Task: estimate the PBE0-D3(BJ)//ωB97X-D3(BJ) result for the gas-phase ion-pair formation e⁻ + Mo(EtCp)(CO)2(NO) → Mo(CO)2(NO)⁺ + EtCp⁻ + e⁻ (remark: not checked against measurements).
Answer: thermochemical threshold energy at 0 K 10.12 eV

Q: What does PBE0-D3(BJ)//ωB97X-D3(BJ) give for dissociative ionization of gas-phase PbOCl by electron impact to give PbO⁺ + Cl + 2e⁻ (remark: not checked against measurements)?
A: The thermochemical threshold energy at 0 K is 11.08 eV.

Q: What does r²SCAN-D4//ωB97X-D3(BJ) give for the gas-phase ion-pair formation e⁻ + IrH(chd) → IrH⁻ + chd⁺ + e⁻ (chd: 1,3-cyclohexadiene) (remark: not checked against measurements)?
A: The thermochemical threshold energy at 0 K is 9.67 eV.

Q: What does B2GP-PLYP-D3(BJ)//ωB97X-D3(BJ) give for the SiF2⁻ + OH channel of dissociative attachment to SiF2(OH) in the gas phase (remark: not checked against measurements)?
A: The thermochemical threshold energy at 0 K is 3.16 eV.

Q: What does B2GP-PLYP-D3(BJ)//ωB97X-D3(BJ) give for the gas-phase dissociative ionization e⁻ + GeF(OH)3 → Ge(OH)3⁺ + F + 2 e⁻ (remark: not checked against measurements)?
A: The thermochemical threshold energy at 0 K is 13.12 eV.

Task: estimate the r²SCAN-D4//ωB97X-D3(BJ) result for the gas-phase dissociative electron attachment e⁻ + AlMe(NH2) → Al(NH2) + CH3⁻ (remark: not checked against measurements).
Answer: thermochemical threshold energy at 0 K 1.91 eV

Q: What does B2GP-PLYP-D3(BJ)//ωB97X-D3(BJ) give for the gas-phase dissociative ionization e⁻ + InMe2(CF3) → InMe2 + CF3⁺ + 2 e⁻ (remark: not checked against measurements)?
A: The thermochemical threshold energy at 0 K is 11.81 eV.

Task: estimate the B2GP-PLYP-D3(BJ)//ωB97X-D3(BJ) result for the gas-phase dissociative electron attachment e⁻ + SiCpH3 → SiCpH2⁻ (rearranged) + H (remark: not checked against measurements).
Answer: thermochemical threshold energy at 0 K 2.29 eV

Q: What does r²SCAN-D4//ωB97X-D3(BJ) give for the gas-phase dissociative ionization e⁻ + SiH2(C2H4) → SiH(C2H4) + H⁺ + 2 e⁻ (remark: not checked against measurements)?
A: The thermochemical threshold energy at 0 K is 17.33 eV.

Q: What does r²SCAN-D4//ωB97X-D3(BJ) give for the ionizing collision of an electron with a free RhCl molecule yielding Rh + Cl⁺ + 2e (remark: not checked against measurements; a ground state's spin is unsure; an atom's spin-orbit lowering may be too small)?
A: The thermochemical threshold energy at 0 K is 16.60 eV.

Q: What does ωB97M-V//ωB97X-D3(BJ) give for the gas-phase dissociative ionization e⁻ + RhCp(C2H4)2 → Rh(C2H4)2 + Cp⁺ + 2 e⁻ (remark: not checked against measurements)?
A: The thermochemical threshold energy at 0 K is 11.65 eV.

Task: estimate the CCSD(T)//ωB97X-D3(BJ) result for the dissociative attachment of a free electron to GaClI (gas phase, products GaCl⁻ and I) (remark: not checked against measurements).
Answer: thermochemical threshold energy at 0 K 0.61 eV